[r2SCAN] CaLa2PtO6 (P21/c), at 300 K: lattice thermal conductivity within one 100 nm grain (a) = 2.5 W/(m K), lattice thermal conductivity within one 100 nm grain (b) = 2.3 W/(m K), lattice thermal conductivity within one 100 nm grain (c) = 2.4 W/(m K)
[r2SCAN with spin–orbit coupling] Ba(BrO₃)₂·H₂O (C2/c, No. 15), valence-band holes (remark: The holes are so heavy that they may hop rather than move in bands, which the calculation assumes): Seebeck coefficient at 600 K (doping 1e+18 per cm³) = 802 μV/K, Seebeck coefficient at 600 K (doping 1e+19 per cm³) = 603 μV/K, Seebeck coefficient at 600 K (doping 1e+20 per cm³) = 404 μV/K, Seebeck coefficient at 600 K (doping 1e+21 per cm³) = 204 μV/K
[r2SCAN+U] CaCu3Cr2Sb2O12 (Pn-3) (remark: without LO-TO splitting): top optical phonon = 724 cm⁻¹
[r2SCAN with spin–orbit coupling] Ce1 Hf7 O16 (P1̄, No. 2), n-type carriers (remark: The electrons are so heavy that they may hop rather than move in bands, which the calculation assumes): Seebeck coefficient at 900 K (doping 1e+18 per cm³) = -782 μV/K, Seebeck coefficient at 900 K (doping 1e+19 per cm³) = -584 μV/K, Seebeck coefficient at 900 K (doping 1e+20 per cm³) = -385 μV/K, Seebeck coefficient at 900 K (doping 1e+21 per cm³) = -181 μV/K
[r2SCAN with spin–orbit coupling] Cu1 Ga1 Se2 (P3m1, No. 156), n-type carriers (remark: The undoped crystal's own electrons and holes change the coefficient by 10 μV/K or more up to 10²⁰ per cm³ at 300 K, up to 10²⁰ at 600 K and up to 10²¹ at 900 K, and the second set's often at heavier doping and lower temperature too. Those values hang on the overlap, and on giving electrons and holes the same relaxation time. r2SCAN can close a real gap. HSE06 gives these bands no gap): Seebeck coefficient at 300 K (doping 1e+18 per cm³) = -29 μV/K, Seebeck coefficient at 300 K (doping 1e+19 per cm³) = -30 μV/K, Seebeck coefficient at 300 K (doping 1e+20 per cm³) = -37 μV/K, Seebeck coefficient at 300 K (doping 1e+21 per cm³) = -35 μV/K
[r2SCAN] B1 La3 O9 W1 (P6₃, No. 173): largest Pockels coefficient = 3.04 pm/V, largest n3r = 26.8 pm/V, largest n3r over the permittivity along the field = 1.11 pm/V
[HSE06 with spin–orbit coupling] Y3ScO6 (R-3), electrons: Seebeck coefficient at 600 K (doping 1e+18 per cm³) = -506 μV/K, Seebeck coefficient at 600 K (doping 1e+19 per cm³) = -311 μV/K, Seebeck coefficient at 600 K (doping 1e+20 per cm³) = -140 μV/K, Seebeck coefficient at 600 K (doping 1e+21 per cm³) = -80 μV/K
[r2SCAN] F3 Rh1 (R3̄c, No. 167): mean on site force constant (Rh) = 551 N/m, mean on site force constant (F) = 176 N/m
[r2SCAN+U] CaV4O10 (Pmm2): energy above hull = 39 meV/atom, density = 3.45 g/cm³
[r2SCAN] scheelite-type AgReO₄: mean on site force constant (Ag) = 38 N/m, mean on site force constant (Re) = 1173 N/m, mean on site force constant (O) = 286 N/m
[r2SCAN and r2SCAN+rVV10] ferrielectric CuInP₂S₆: static permittivity = 9.8
[HSE06 with spin–orbit coupling] S4 Sc1 Ta1 (P2/m, No. 10): undoped Seebeck coefficient with scattering by density of states (600 K) = -138 μV/K, undoped Seebeck coefficient with scattering by density of states (900 K) = -113 μV/K
[r2SCAN] La7 Pt3 (P6₃mc, No. 186), XPS Pt 4f signal, reference: platinum, in space group 225: binding energy from the Fermi level = 71.98 eV, binding energy shift = 0.91 eV, initial state part of the shift = 0.23 eV, screening part of the shift = 0.68 eV
[r2SCAN] Ta3SiC (Cmcm): vibrational free energy (50 K) = 53 meV/atom, vibrational free energy (100 K) = 50 meV/atom, vibrational free energy (200 K) = 37 meV/atom, vibrational free energy (298 K) = 15 meV/atom, vibrational free energy (600 K) = -91 meV/atom, vibrational free energy (1000 K) = -289 meV/atom
[r2SCAN] Ba2 Mo1 O8 W1 (I4̄, No. 82): highest polar longitudinal frequency = 907 cm-1
[r2SCAN+rVV10] Y2SiCl2 (P-3m1), at 300 K: median speed (heat carriers along the worst direction) = 1.0 km/s, median lifetime (heat carriers along the worst direction) = 44 ps